Relaxed structures from a DFT study of As on Si's site at the Si core of the Frank partial of vacancy type in SiC (P63mc)

They can include metastable forms and reference structures, such as a clean host or a free molecule. Learned potentials proposed many of the starting structures, and made any amorphous part.

The defect in the perfect supercell (AsC384Si383, charge -1), relaxed in r2SCAN:
768
Lattice="15.992 -20.1532 0 15.992 20.1532 0 0 0 12.3107" pbc="T T T"
C 15.992 -18.263 -0.001
C 17.766 -15.74 0.005
Si 15.989 -15.114 0.003
C 10.66 -13.228 0.001
C 15.991 -13.227 0.001
C 21.322 -13.228 0.001
Si 14.214 -12.596 0
Si 19.546 -12.596 0
C 10.661 -8.19 0.001
C 15.991 -8.19 0
C 21.322 -8.19 0
Si 7.109 -7.561 0.002
Si 12.438 -7.559 0.001
Si 17.768 -7.559 0.001
Si 23.098 -7.559 0
C 7.106 -5.665 0.006
C 12.436 -5.665 0.004
C 17.767 -5.665 0.003
C 23.096 -5.665 0.003
Si 5.332 -5.044 0.003
Si 10.66 -5.041 0.004
Si 15.99 -5.04 0.003
Si 21.32 -5.041 0.003
Si 26.647 -5.041 0.003
C 5.335 -3.154 0.004
C 10.662 -3.152 0.003
C 15.991 -3.152 0.001
C 21.321 -3.152 0
C 26.65 -3.152 -0.001
Si 8.887 -2.521 0.002
Si 14.215 -2.521 0.001
Si 19.544 -2.521 0
C 5.331 1.887 0
C 10.662 1.886 0.001
C 15.992 1.886 0
C 21.322 1.886 -0.001
Si 7.11 2.519 0.001
Si 12.439 2.517 0.001
Si 17.768 2.517 0
Si 23.098 2.517 -0.001
C 7.105 4.412 0.004
C 12.436 4.411 0.004
C 17.767 4.411 0.003
C 23.097 4.412 0.003
C 28.427 4.413 0.004
Si 5.329 5.038 0.003
Si 10.66 5.036 0.003
Si 15.99 5.035 0.003
Si 21.32 5.035 0.003
Si 26.65 5.037 0.003
C 10.66 6.924 0.001
C 15.991 6.924 0.001
C 21.322 6.924 0.001
Si 8.884 7.555 0.001
Si 14.214 7.553 0
Si 19.545 7.553 0
Si 24.875 7.555 0
C 10.66 11.962 -0.001
C 15.991 11.961 0
C 21.323 11.962 0.001
Si 12.435 12.591 0
Si 17.768 12.585 0
C 12.434 14.488 0.004
C 17.765 14.486 0.006
Si 15.983 15.079 0
Si 15.099 -17.63 1.539
C 15.1 -15.74 1.543
Si 13.323 -15.115 1.542
Si 18.656 -15.114 1.543
C 13.326 -13.228 1.54
C 18.656 -13.228 1.54
Si 11.549 -12.597 1.539
Si 16.88 -12.596 1.539
C 11.551 -10.703 1.537
C 16.881 -10.702 1.536
C 22.212 -10.703 1.536
Si 7.997 -10.08 1.537
Si 13.328 -10.078 1.537
Si 18.658 -10.078 1.537
C 7.996 -8.191 1.54
C 13.326 -8.19 1.54
C 18.657 -8.19 1.539
C 23.987 -8.191 1.538
Si 9.773 -7.559 1.54
Si 15.103 -7.559 1.54
Si 20.433 -7.559 1.539
Si 25.762 -7.56 1.539
C 9.771 -5.665 1.544
C 15.101 -5.665 1.542
C 20.431 -5.665 1.542
C 25.761 -5.665 1.542
Si 7.996 -5.041 1.544
Si 13.325 -5.04 1.542
Si 18.655 -5.04 1.542
Si 23.984 -5.041 1.541
C 2.706 -3.168 1.544
C 7.997 -3.152 1.542
C 13.326 -3.152 1.541
C 18.656 -3.152 1.54
C 23.986 -3.152 1.538
C 29.314 -3.152 1.538
Si 6.226 -2.52 1.542
Si 11.551 -2.521 1.541
Si 16.88 -2.521 1.54
Si 22.209 -2.521 1.538
Si 27.532 -2.52 1.537
C 0.892 -0.586 1.532
C 6.223 -0.626 1.535
C 11.552 -0.627 1.537
C 16.881 -0.627 1.537
C 22.212 -0.627 1.535
C 27.543 -0.626 1.533
Si 2.696 0.015 1.534
Si 8.002 -0.001 1.537
Si 13.329 -0.003 1.538
Si 18.658 -0.003 1.537
Si 23.987 -0.002 1.535
Si 29.314 0.004 1.533
C 2.665 1.891 1.539
C 7.997 1.887 1.54
C 13.327 1.886 1.539
C 18.657 1.886 1.538
C 23.987 1.886 1.538
C 29.317 1.888 1.537
Si 4.447 2.523 1.54
Si 9.774 2.518 1.54
Si 15.103 2.517 1.54
Si 20.433 2.517 1.539
Si 25.762 2.519 1.538
C 4.44 4.413 1.543
C 9.771 4.412 1.543
C 15.101 4.411 1.542
C 20.432 4.411 1.542
C 25.762 4.412 1.542
Si 7.995 5.037 1.542
Si 13.325 5.035 1.542
Si 18.655 5.035 1.542
Si 23.985 5.036 1.541
C 7.995 6.925 1.54
C 13.326 6.924 1.54
C 18.656 6.924 1.54
C 23.987 6.924 1.54
Si 6.219 7.556 1.54
Si 11.549 7.554 1.539
Si 16.88 7.553 1.539
Si 22.21 7.554 1.539
C 11.55 9.449 1.536
C 16.882 9.449 1.536
C 22.212 9.45 1.536
Si 7.996 10.074 1.537
Si 13.326 10.071 1.536
Si 18.659 10.069 1.537
C 13.325 11.961 1.539
C 18.658 11.962 1.54
Si 15.1 12.584 1.54
Si 20.437 12.587 1.541
C 15.098 14.485 1.545
C 20.435 14.486 1.545
Si 13.317 15.108 1.543
Si 18.662 15.079 1.546
As 16.881 17.63 1.537
Si 15.98 -20.138 3.095
C 15.992 -18.262 3.077
Si 17.77 -17.63 3.081
C 17.766 -15.74 3.082
Si 15.989 -15.114 3.082
C 10.66 -13.228 3.079
C 15.991 -13.227 3.079
C 21.322 -13.228 3.079
Si 14.214 -12.596 3.078
Si 19.546 -12.596 3.078
C 8.886 -10.703 3.075
C 14.216 -10.702 3.075
C 19.547 -10.703 3.075
Si 10.662 -10.079 3.076
Si 15.993 -10.078 3.076
Si 21.323 -10.078 3.076
C 10.661 -8.19 3.079
C 15.991 -8.19 3.078
C 21.322 -8.19 3.077
Si 7.109 -7.561 3.08
Si 12.438 -7.559 3.079
Si 17.768 -7.559 3.078
Si 23.098 -7.559 3.078
C 7.106 -5.665 3.084
C 12.436 -5.665 3.082
C 17.767 -5.665 3.081
C 23.096 -5.665 3.081
Si 5.332 -5.044 3.086
Si 10.66 -5.04 3.082
Si 15.99 -5.04 3.081
Si 21.319 -5.041 3.08
Si 26.647 -5.042 3.081
C 5.336 -3.153 3.082
C 10.662 -3.152 3.081
C 15.991 -3.152 3.079
C 21.321 -3.152 3.078
C 26.65 -3.152 3.077
Si 3.576 -2.515 3.102
Si 8.887 -2.521 3.08
Si 14.215 -2.521 3.079
Si 19.544 -2.521 3.078
Si 24.872 -2.521 3.077
C 3.558 -0.626 3.074
C 8.887 -0.627 3.075
C 14.216 -0.627 3.076
C 19.547 -0.627 3.075
C 24.878 -0.626 3.073
C 30.208 -0.626 3.071
Si 5.341 0.001 3.076
Si 10.665 -0.002 3.076
Si 15.993 -0.003 3.076
Si 21.323 -0.003 3.075
Si 26.652 0 3.074
C 5.331 1.887 3.079
C 10.662 1.886 3.079
C 15.992 1.886 3.078
C 21.322 1.886 3.077
C 26.652 1.887 3.076
Si 7.11 2.519 3.079
Si 12.439 2.517 3.079
Si 17.768 2.517 3.078
Si 23.098 2.517 3.077
Si 28.426 2.52 3.078
C 7.105 4.412 3.082
C 12.436 4.411 3.081
C 17.767 4.411 3.081
C 23.097 4.412 3.081
C 28.427 4.413 3.081
Si 5.329 5.038 3.082
Si 10.66 5.036 3.081
Si 15.99 5.035 3.081
Si 21.32 5.035 3.08
Si 26.65 5.037 3.081
C 10.66 6.924 3.079
C 15.991 6.924 3.079
C 21.322 6.924 3.079
Si 8.884 7.555 3.078
Si 14.214 7.553 3.078
Si 19.545 7.553 3.078
Si 24.875 7.555 3.078
C 8.885 9.45 3.075
C 14.216 9.449 3.075
C 19.547 9.449 3.075
Si 10.661 10.073 3.075
Si 15.992 10.069 3.076
Si 21.325 10.072 3.076
C 10.66 11.962 3.077
C 15.991 11.961 3.078
C 21.323 11.962 3.079
Si 12.435 12.591 3.079
Si 17.769 12.584 3.081
C 12.434 14.487 3.083
C 17.765 14.485 3.086
Si 15.985 15.078 3.088
C 15.971 16.984 3.111
Si 14.184 17.639 3.081
Si 15.1 -17.63 4.62
C 15.1 -15.739 4.621
Si 13.323 -15.115 4.62
Si 18.656 -15.114 4.621
C 13.326 -13.228 4.617
C 18.657 -13.228 4.618
Si 11.549 -12.597 4.617
Si 16.88 -12.596 4.617
C 11.551 -10.703 4.614
C 16.881 -10.702 4.614
C 22.212 -10.703 4.614
Si 7.997 -10.08 4.615
Si 13.327 -10.078 4.615
Si 18.658 -10.078 4.615
C 7.996 -8.191 4.618
C 13.326 -8.19 4.617
C 18.657 -8.19 4.616
C 23.987 -8.191 4.616
Si 9.773 -7.559 4.618
Si 15.103 -7.559 4.617
Si 20.433 -7.559 4.617
Si 25.762 -7.56 4.617
C 9.771 -5.665 4.622
C 15.101 -5.665 4.62
C 20.431 -5.665 4.619
C 25.761 -5.665 4.62
Si 7.996 -5.041 4.622
Si 13.325 -5.04 4.62
Si 18.655 -5.04 4.619
Si 23.984 -5.041 4.619
C 2.666 -3.152 4.62
C 7.998 -3.152 4.62
C 13.326 -3.152 4.619
C 18.656 -3.152 4.617
C 23.986 -3.152 4.616
C 29.315 -3.154 4.619
Si 6.226 -2.52 4.622
Si 11.551 -2.521 4.619
Si 16.88 -2.521 4.617
Si 22.209 -2.521 4.616
Si 27.534 -2.521 4.617
C 0.892 -0.626 4.611
C 6.223 -0.626 4.614
C 11.552 -0.627 4.615
C 16.881 -0.627 4.614
C 22.212 -0.627 4.613
C 27.543 -0.627 4.611
Si 2.671 0.005 4.616
Si 8.001 -0.001 4.615
Si 13.329 -0.003 4.615
Si 18.658 -0.003 4.614
Si 23.988 -0.002 4.613
Si 29.315 0.002 4.616
C 2.666 1.888 4.617
C 7.997 1.887 4.617
C 13.327 1.886 4.617
C 18.657 1.886 4.616
C 23.987 1.886 4.615
C 29.318 1.888 4.615
Si 4.444 2.521 4.619
Si 9.774 2.518 4.618
Si 15.103 2.517 4.617
Si 20.433 2.517 4.616
Si 25.762 2.519 4.616
C 4.44 4.413 4.621
C 9.771 4.412 4.62
C 15.101 4.411 4.62
C 20.432 4.411 4.62
C 25.762 4.412 4.62
Si 7.995 5.037 4.62
Si 13.325 5.035 4.62
Si 18.655 5.035 4.619
Si 23.985 5.036 4.619
C 7.995 6.925 4.618
C 13.326 6.924 4.618
C 18.656 6.924 4.618
C 23.987 6.924 4.617
Si 6.219 7.556 4.617
Si 11.549 7.554 4.617
Si 16.88 7.553 4.617
Si 22.21 7.555 4.617
C 11.55 9.449 4.614
C 16.882 9.449 4.614
C 22.212 9.45 4.614
Si 7.996 10.074 4.614
Si 13.326 10.071 4.614
Si 18.659 10.07 4.615
C 13.325 11.961 4.617
C 18.657 11.961 4.618
Si 15.1 12.586 4.62
Si 20.435 12.591 4.619
C 15.097 14.485 4.626
C 20.431 14.488 4.623
Si 13.318 15.109 4.622
Si 18.657 15.109 4.626
Si 16.891 17.639 4.643
C 30.209 -0.626 6.149
C 15.992 -18.265 6.154
Si 17.769 -17.632 6.157
C 17.766 -15.74 6.16
Si 15.99 -15.114 6.159
C 10.66 -13.228 6.156
C 15.991 -13.227 6.156
C 21.322 -13.228 6.157
Si 14.214 -12.596 6.156
Si 19.546 -12.596 6.156
C 8.886 -10.703 6.153
C 14.216 -10.702 6.153
C 19.547 -10.703 6.153
Si 10.662 -10.079 6.154
Si 15.993 -10.078 6.154
Si 21.323 -10.079 6.153
C 10.661 -8.19 6.156
C 15.991 -8.19 6.156
C 21.322 -8.19 6.155
Si 7.108 -7.56 6.157
Si 12.438 -7.559 6.157
Si 17.768 -7.559 6.156
Si 23.098 -7.559 6.155
C 7.105 -5.665 6.161
C 12.436 -5.665 6.16
C 17.767 -5.665 6.159
C 23.096 -5.665 6.158
Si 5.33 -5.041 6.162
Si 10.66 -5.04 6.16
Si 15.99 -5.04 6.159
Si 21.319 -5.041 6.158
Si 26.648 -5.042 6.159
C 5.332 -3.152 6.159
C 10.662 -3.152 6.158
C 15.991 -3.152 6.157
C 21.321 -3.152 6.155
C 26.651 -3.153 6.155
Si 3.559 -2.52 6.162
Si 8.887 -2.521 6.158
Si 14.215 -2.521 6.157
Si 19.544 -2.521 6.155
Si 24.873 -2.521 6.154
C 3.557 -0.626 6.15
C 8.887 -0.627 6.153
C 14.216 -0.627 6.154
C 19.547 -0.627 6.153
C 24.877 -0.627 6.151
Si -0.001 0.002 6.155
Si 5.335 0 6.153
Si 10.664 -0.002 6.154
Si 15.993 -0.003 6.154
Si 21.323 -0.003 6.152
Si 26.652 -0.001 6.152
C 5.331 1.887 6.156
C 10.662 1.886 6.156
C 15.992 1.886 6.155
C 21.322 1.886 6.154
C 26.652 1.887 6.154
Si 7.109 2.519 6.157
Si 12.438 2.517 6.156
Si 17.768 2.517 6.156
Si 23.098 2.517 6.155
Si 28.427 2.52 6.155
C 7.105 4.412 6.16
C 12.436 4.411 6.159
C 17.767 4.411 6.159
C 23.097 4.412 6.158
C 28.427 4.413 6.159
Si 5.329 5.038 6.16
Si 10.66 5.036 6.159
Si 15.99 5.035 6.158
Si 21.32 5.035 6.158
Si 26.65 5.037 6.158
C 10.66 6.924 6.156
C 15.991 6.924 6.156
C 21.322 6.924 6.156
Si 8.884 7.555 6.156
Si 14.214 7.554 6.156
Si 19.545 7.554 6.156
Si 24.875 7.555 6.156
C 8.885 9.45 6.153
C 14.216 9.449 6.152
C 19.547 9.449 6.153
Si 10.661 10.073 6.153
Si 15.993 10.07 6.153
Si 21.324 10.073 6.154
C 10.66 11.962 6.155
C 15.992 11.961 6.156
C 21.323 11.962 6.157
Si 12.435 12.592 6.156
Si 17.768 12.591 6.158
C 12.434 14.487 6.16
C 17.765 14.487 6.162
Si 15.989 15.108 6.163
C 15.988 16.998 6.158
Si 14.21 17.633 6.157
Si 15.101 -17.632 7.694
C 15.1 -15.74 7.698
Si 13.323 -15.115 7.697
Si 18.656 -15.115 7.698
C 13.326 -13.228 7.695
C 18.656 -13.228 7.695
Si 11.549 -12.597 7.695
Si 16.88 -12.596 7.695
C 11.551 -10.703 7.692
C 16.881 -10.702 7.692
C 22.212 -10.703 7.692
Si 7.997 -10.08 7.693
Si 13.328 -10.078 7.692
Si 18.658 -10.078 7.692
C 7.996 -8.191 7.695
C 13.326 -8.19 7.695
C 18.657 -8.19 7.694
C 23.987 -8.191 7.694
Si 9.773 -7.559 7.696
Si 15.103 -7.559 7.695
Si 20.433 -7.559 7.694
Si 25.762 -7.56 7.694
C 9.771 -5.665 7.699
C 15.101 -5.665 7.698
C 20.431 -5.665 7.697
C 25.761 -5.665 7.698
Si 7.995 -5.041 7.699
Si 13.325 -5.04 7.698
Si 18.655 -5.04 7.697
Si 23.984 -5.041 7.697
C 2.664 -3.152 7.697
C 7.997 -3.152 7.698
C 13.327 -3.152 7.696
C 18.656 -3.152 7.695
C 23.985 -3.152 7.693
C 29.316 -3.153 7.694
Si 6.223 -2.521 7.696
Si 11.551 -2.521 7.696
Si 16.88 -2.521 7.695
Si 22.209 -2.521 7.693
Si 27.537 -2.521 7.693
C 0.891 -0.627 7.688
C 6.222 -0.626 7.691
C 11.552 -0.627 7.692
C 16.881 -0.627 7.692
C 22.212 -0.627 7.691
C 27.543 -0.626 7.689
Si 2.668 0.001 7.69
Si 8 -0.002 7.692
Si 13.329 -0.003 7.693
Si 18.658 -0.003 7.692
Si 23.987 -0.002 7.69
Si 29.317 0 7.689
C 2.665 1.887 7.694
C 7.996 1.886 7.695
C 13.327 1.886 7.695
C 18.657 1.886 7.694
C 23.987 1.886 7.693
C 29.318 1.887 7.693
Si 4.443 2.52 7.695
Si 9.774 2.518 7.695
Si 15.103 2.517 7.695
Si 20.433 2.517 7.694
Si 25.762 2.518 7.693
C 4.44 4.413 7.699
C 9.771 4.412 7.698
C 15.101 4.411 7.697
C 20.432 4.411 7.697
C 25.762 4.412 7.697
Si 7.995 5.037 7.698
Si 13.325 5.035 7.697
Si 18.655 5.035 7.697
Si 23.985 5.036 7.697
C 7.995 6.925 7.695
C 13.326 6.924 7.695
C 18.656 6.924 7.695
C 23.987 6.925 7.695
Si 6.219 7.556 7.695
Si 11.549 7.555 7.695
Si 16.88 7.553 7.695
Si 22.21 7.555 7.695
C 11.551 9.449 7.691
C 16.882 9.449 7.691
C 22.212 9.45 7.692
Si 7.996 10.074 7.692
Si 13.327 10.072 7.692
Si 18.659 10.072 7.692
C 13.325 11.962 7.694
C 18.657 11.962 7.695
Si 15.101 12.59 7.695
Si 20.434 12.592 7.696
C 15.099 14.487 7.7
C 20.431 14.488 7.701
Si 13.321 15.111 7.698
Si 18.656 15.111 7.7
Si 16.882 17.633 7.694
Si 15.991 -20.151 9.223
C 15.992 -18.265 9.232
Si 17.768 -17.632 9.232
C 17.766 -15.74 9.237
Si 15.99 -15.114 9.236
C 10.66 -13.228 9.234
C 15.991 -13.227 9.234
C 21.322 -13.228 9.234
Si 14.214 -12.596 9.233
Si 19.546 -12.596 9.233
C 8.886 -10.703 9.231
C 14.216 -10.703 9.231
C 19.547 -10.703 9.231
Si 10.662 -10.079 9.231
Si 15.993 -10.078 9.231
Si 21.323 -10.079 9.231
C 10.661 -8.19 9.234
C 15.991 -8.19 9.233
C 21.322 -8.19 9.233
Si 7.108 -7.56 9.235
Si 12.438 -7.559 9.234
Si 17.768 -7.559 9.233
Si 23.098 -7.559 9.233
C 7.105 -5.665 9.239
C 12.436 -5.665 9.237
C 17.767 -5.665 9.236
C 23.096 -5.665 9.236
Si 5.33 -5.041 9.238
Si 10.66 -5.041 9.237
Si 15.99 -5.04 9.236
Si 21.32 -5.041 9.235
Si 26.648 -5.041 9.236
C 5.331 -3.152 9.236
C 10.662 -3.152 9.236
C 15.991 -3.152 9.235
C 21.321 -3.152 9.233
C 26.65 -3.153 9.231
Si 3.558 -2.52 9.23
Si 8.887 -2.521 9.235
Si 14.215 -2.521 9.234
Si 19.544 -2.521 9.233
Si 24.872 -2.521 9.231
C 3.557 -0.626 9.228
C 8.887 -0.627 9.23
C 14.217 -0.627 9.231
C 19.547 -0.627 9.23
C 24.877 -0.627 9.228
C 30.209 -0.626 9.226
Si 5.335 0 9.229
Si 10.664 -0.002 9.232
Si 15.993 -0.003 9.231
Si 21.323 -0.003 9.23
Si 26.651 -0.001 9.227
C 5.331 1.887 9.233
C 10.662 1.886 9.234
C 15.992 1.886 9.233
C 21.322 1.886 9.232
C 26.652 1.887 9.231
Si 7.109 2.519 9.234
Si 12.438 2.517 9.234
Si 17.768 2.517 9.233
Si 23.098 2.517 9.232
Si 28.427 2.52 9.231
C 7.105 4.412 9.237
C 12.436 4.411 9.237
C 17.767 4.411 9.236
C 23.097 4.412 9.236
C 28.427 4.413 9.237
Si 5.329 5.038 9.236
Si 10.66 5.036 9.236
Si 15.99 5.035 9.236
Si 21.32 5.035 9.236
Si 26.65 5.037 9.236
C 10.66 6.924 9.234
C 15.991 6.924 9.234
C 21.322 6.924 9.234
Si 8.884 7.555 9.234
Si 14.214 7.554 9.233
Si 19.545 7.554 9.233
Si 24.875 7.555 9.233
C 8.885 9.45 9.23
C 14.216 9.449 9.23
C 19.547 9.449 9.23
Si 10.661 10.073 9.23
Si 15.993 10.07 9.23
Si 21.324 10.073 9.231
C 10.66 11.962 9.232
C 15.991 11.961 9.233
C 21.323 11.962 9.234
Si 12.435 12.592 9.233
Si 17.768 12.591 9.234
C 12.433 14.487 9.237
C 17.765 14.488 9.239
Si 15.989 15.108 9.235
C 15.987 16.999 9.231
Si 14.21 17.634 9.229
Si 16.889 17.639 10.744
Si 15.099 -17.63 10.768
C 15.1 -15.74 10.776
Si 13.323 -15.115 10.775
Si 18.656 -15.114 10.775
C 13.326 -13.228 10.773
C 18.656 -13.228 10.773
Si 11.549 -12.597 10.772
Si 16.88 -12.596 10.772
C 11.551 -10.703 10.77
C 16.881 -10.702 10.77
C 22.212 -10.703 10.769
Si 7.997 -10.08 10.77
Si 13.327 -10.078 10.77
Si 18.658 -10.078 10.77
C 7.996 -8.191 10.773
C 13.326 -8.19 10.773
C 18.657 -8.19 10.772
C 23.987 -8.191 10.771
Si 9.773 -7.56 10.773
Si 15.103 -7.559 10.773
Si 20.433 -7.559 10.772
Si 25.762 -7.56 10.772
C 9.771 -5.665 10.777
C 15.101 -5.665 10.775
C 20.431 -5.665 10.775
C 25.761 -5.665 10.775
Si 7.996 -5.041 10.776
Si 13.325 -5.04 10.775
Si 18.655 -5.04 10.774
Si 23.984 -5.041 10.774
C 2.664 -3.152 10.774
C 7.997 -3.152 10.775
C 13.326 -3.152 10.774
C 18.656 -3.152 10.773
C 23.986 -3.152 10.771
C 29.313 -3.154 10.768
Si 6.225 -2.521 10.771
Si 11.551 -2.521 10.774
Si 16.88 -2.521 10.773
Si 22.209 -2.521 10.771
Si 27.533 -2.521 10.768
C 0.892 -0.626 10.764
C 6.222 -0.627 10.768
C 11.552 -0.627 10.77
C 16.882 -0.627 10.77
C 22.212 -0.627 10.768
C 27.542 -0.626 10.766
Si 2.671 0.005 10.763
Si 8.001 -0.001 10.769
Si 13.329 -0.003 10.771
Si 18.658 -0.003 10.77
Si 23.987 -0.002 10.768
Si 29.314 0.002 10.761
C 2.666 1.888 10.771
C 7.996 1.886 10.773
C 13.327 1.886 10.772
C 18.657 1.886 10.771
C 23.987 1.886 10.77
C 29.317 1.888 10.77
Si 4.444 2.52 10.772
Si 9.774 2.518 10.773
Si 15.103 2.517 10.773
Si 20.433 2.517 10.772
Si 25.762 2.519 10.771
C 4.44 4.413 10.776
C 9.771 4.412 10.776
C 15.101 4.411 10.775
C 20.432 4.411 10.775
C 25.762 4.412 10.775
Si 7.995 5.037 10.775
Si 13.325 5.035 10.775
Si 18.655 5.035 10.774
Si 23.985 5.036 10.774
C 7.995 6.925 10.773
C 13.326 6.924 10.773
C 18.656 6.924 10.773
C 23.987 6.924 10.773
Si 6.219 7.556 10.772
Si 11.549 7.554 10.772
Si 16.88 7.553 10.772
Si 22.21 7.555 10.772
C 11.55 9.449 10.769
C 16.882 9.449 10.769
C 22.212 9.449 10.769
Si 7.996 10.074 10.77
Si 13.326 10.071 10.769
Si 18.659 10.071 10.769
C 13.325 11.961 10.771
C 18.657 11.962 10.772
Si 15.1 12.587 10.77
Si 20.435 12.591 10.773
C 15.097 14.486 10.774
C 20.431 14.488 10.778
Si 13.318 15.109 10.774
Si 18.657 15.109 10.774
Si 15.98 -20.138 12.282
Si 17.77 -17.63 12.308
C 8.886 -10.703 12.309
C 14.216 -10.703 12.308
C 19.547 -10.703 12.308
Si 10.662 -10.079 12.309
Si 15.993 -10.078 12.309
Si 21.323 -10.078 12.309
Si 3.575 -2.514 12.29
Si 24.872 -2.521 12.309
C 3.558 -0.626 12.304
C 8.887 -0.627 12.308
C 14.216 -0.627 12.309
C 19.547 -0.627 12.308
C 24.877 -0.626 12.306
C 30.208 -0.626 12.304
Si 5.341 0.001 12.306
Si 10.665 -0.002 12.309
Si 15.993 -0.003 12.309
Si 21.323 -0.003 12.308
Si 26.651 -0.001 12.305
C 26.652 1.887 12.309
Si 28.426 2.52 12.309
C 8.885 9.45 12.308
C 14.216 9.449 12.308
C 19.547 9.449 12.308
Si 10.661 10.073 12.308
Si 15.993 10.069 12.308
Si 21.325 10.072 12.308
C 15.967 16.985 12.277
Si 14.182 17.639 12.303
